How well do first-principles methods describe CsCl-type DyZn?

Lattice constant a: lab: 3.562 Å (CsCl type, 298 K); 3.563 Å (CsCl type) | calculated: GGA-PBE 3.614 Å